formula  space group  theory  result
Rb2MgSiSe4  C2  G0W0 with spin-orbit coupling  calculated bandgap energy 4.42 eV
PrB2C2  P4/mbm  PBEsol  PBEsol (∂P/∂T)_V at 300 K 2.58 MPa/K; magnitude of the average linear CTE at 300 K from PBEsol 5.6 10⁻⁶/K
BaBi2Sb  P4/mmm  r2SCAN+rVV10, for the best-conducting or the mean polarisation  lowest plasmon energy (best-conducting or mean polarization) 11.15 eV
calcium praseodymium nickel oxide (CaPrNi2O6)  R32  PBEsol, harmonic  softest optical mode frequency at q = 0 in GGA-PBEsol (negative if unstable) -71 1/cm; PBEsol wavenumber of the highest mode at q = 0 with no LO-TO correction 626 1/cm; lowest phonon frequency at cell-doubling q-points (PBEsol, negative if imaginary) -49 1/cm; PBEsol frequency of the most unstable phonon mode (negative, or 0 if no mode is unstable) -71 1/cm; upper edge of the PBEsol phonon spectrum 626 1/cm
yttrium bismuth copper sulfide (YBiCu2S4)  P2/m  HSE06  calculated bandgap energy 1.21 eV
Mg2Te3O8  C2/c  HSE06  formation energy -1.61 eV atom⁻¹
thallium copper zirconium selenide (Tl2Cu2ZrSe4)  C2/m  r²SCAN  calculated bandgap energy 0.25 eV
Zn(OH)2  P21  rev-vdW-DF2  net magnetization 0.00 Bohr magnetons per atom
Tb2Mg3Si3O12  Iba2  r²SCAN  cell volume per atom 10.7 Å3/atom
Mg2RhAl intermetallic  F-43m  PBEsol  theoretical density 4.71 g/cm³; Fermi-level density of states 0.40 per eV per atom
lead vanadium oxide (Pb3V2O8)  C2/c  HSE06  calculated minimum direct band gap 3.99 eV; calculated band gap including spin-orbit coupling 3.83 eV
CeZrN2Se  P3m1  r²SCAN  formation energy -1.85 eV atom⁻¹